Computed values

Q: What does rev-vdW-DF2//r2SCAN+rVV10 give for the etch step (*O)2SiF2 + HF(g) + H2O(g) → (*O)SiF3 + *OH + H2O(g) (HF breaking the Si-O back bond, with H2O as the proton's relay; once the site has reacted with 1 HF) on amorphous SiO2 surface with 4.1 fluorine atoms per square nanometer (central Si with r(Si–F) = 1.56, 1.57 Å and r(Si–O) = 1.60, 1.60 Å before reaction, scissile bond 1.60 Å, A_cell = 1.45 nm²) (remark: r2SCAN+rVV10 missed its lab check on barriers; a barrierless path may exist; a higher saddle may lie on the way; one patch of a glass that a learned potential made; one site of one small amorphous model; the saddle covers only a later part of the step; the saddle covers only part of the step; the surface is metastable, as it has a lower form)?
A: The reverse barrier from the adsorbed products is 0.40 eV.